Simulation summary

Formula	System	Method	Remark	Result
amorphous HfO₂ with 6.7 OH per nm² after RuCp2 chemisorption by O-H* + RuCp2 → O-Ru(C₅H₅)* + CpH	H2 adsorbed, at a gas pressure of 10 Pa, in a 1.19 nm² simulation cell	transition-state theory on optB88-vdW//r2SCAN+rVV10	not checked against measurements; one patch of a glass that a learned potential made; the reference surface relaxed to a lower form	log₁₀ of the equilibrium fractional surface coverage of the undissociated molecule at 250 °C, reactions excluded -9.3
pristine (100) surface of TiN	bis(ethylcyclopentadienyl)ruthenium adsorbed on a full inhibitor layer of p-toluidine (bound by toluidine → C7H8N* + ½ H2; 5.6 per nm²), 1.78 nm² periodic slab model	transition-state theory on optB88-vdW//r2SCAN+rVV10	not checked against measurements; with estimated vibrations	base-10 logarithm of the rate constant for desorption of the intact molecule in s⁻¹ at 150 °C 10.6; base-10 logarithm of the rate constant for desorption of the intact molecule in s⁻¹ at 250 °C 12.1; base-10 logarithm of the rate constant for desorption of the intact molecule in s⁻¹ at 350 °C 13.0
SiO₂(101) in the α-cristobalite phase functionalized with Si-H groups at 4.9 nm⁻²	reaction Si-H* + HfCp(NMe2)3 → Si-NMe2* + HfH(C5H5)(NMe2)2 (HfCp(NMe2)3 = (cyclopentadienyl)tris(dimethylamido)hafnium), at a gas pressure of 10 Pa, in a 1.63 nm² simulation cell	transition-state theory on HSE06-D3(BJ)//r2SCAN+rVV10	r2SCAN+rVV10 missed its lab check on sticking probabilities	log10 of the site-normalized net reaction rate in s⁻¹ at 150 °C, with competing channels neglected -4.8; log10 of the site-normalized net reaction rate in s⁻¹ at 250 °C, with competing channels neglected -4.8; log10 of the site-normalized net reaction rate in s⁻¹ at 350 °C, with competing channels neglected -4.7; log10 of the site-normalized net reaction rate in s⁻¹ at 450 °C, with competing channels neglected -4.7
H-covered Ru(0001) (1 ML, fcc sites)	reaction Hf(MeCp)2Me(OMe) → Hf(MeCp)2(OMe)* + Me* (Hf(MeCp)2Me(OMe) = methoxo(methyl)bis(methylcyclopentadienyl)hafnium), 1.01 nm² periodic slab model	RPBE//r2SCAN+rVV10	r2SCAN+rVV10 missed its lab check on barriers; crowded by its periodic images; from a constrained structure, not a true saddle	barrier height measured from the adsorbed state 1.77 eV
bare W(110) slab	reaction HfCp(OMe)3 → C8H13HfO3* + H* (by C-H scission; HfCp(OMe)3 = (cyclopentadienyl)trimethoxohafnium) at a full inhibitor layer of acetic acid (bound by AcOH → C2H3O2* + ½ H2; 7.4 per nm²), less one molecule per cell,, at a gas pressure of 10 Pa, in a 1.48 nm² simulation cell	transition-state theory on rev-vdW-DF2//r2SCAN+rVV10	not checked against measurements; with estimated vibrations	Arrhenius activation energy for reaction from the adsorbed state (250 °C) 1.70 eV; log10 of the rate constant from the adsorbed state in s⁻¹ at 250 °C -9.3
bare Cu(111) slab	reaction [C6H12BO2]* + HfCl4 → Cl* + [C6H12BO2]HfCl3* at a full inhibitor layer of pinacolborane (bound by HBpin → BC6H12O2* + ½ H2; 2.7 per nm²), 1.48 nm² periodic slab model	optB88-vdW//r2SCAN+rVV10	not checked against measurements; the top may be a constrained point on the way into the layer	TS energy relative to separated reactants 1.45 eV
AlN(0001), with NH2 on three in four of the top Al atoms and NH3 on the rest, carrying the product of N-H* + MoO2(acac)2 → N-MoO(OH)(acac)2*	reaction MoO(OH)(acac)2* + H2 → MoHO(OH)(acac)* + Hacac, 1.00 nm² periodic slab model	HSE06-D3(BJ)//r2SCAN+rVV10	not checked against measurements; an unconfirmed saddle; the polar slab has an unscreened field; the precursor's own reaction is doubtful; the saddle covers only part of the step	TS energy relative to separated reactants 0.76 eV